Calculated properties

Calculations on N (R-3c) (at 1 GPa) with DFT-LDA yield a volume of 14.4 Å³ per atom.

With DFT (PBEsol), we obtain for CdSbO2Cl (C2/m) a volume of 16.8 Å³ per atom.